DFT results

Within ωB97M-V//r²SCAN+rVV10, the reaction [C2H3O2]* + HfCpCl3 → Cl* + [C2H3O2]Hf(C5H5)Cl2 (HfCpCl3 = trichloro(cyclopentadienyl)hafnium) at a full inhibitor layer of acetic acid (bound by AcOH + OH* → C2H3O2* + H2O; 3.4 per nm²), less one molecule per cell, on amorphous SiO₂ with 4.1 OH per 100 Å² of surface (1.45 nm² periodic slab model) (remark: not checked against measurements; an unconfirmed saddle; one patch of a glass that a learned potential made; the slab has a lower form) is found to have a transition-state energy referenced to the reactants at infinite separation of -0.08 eV and an ETS − EIS, with the adsorbed state as initial state (IS) of 0.95 eV.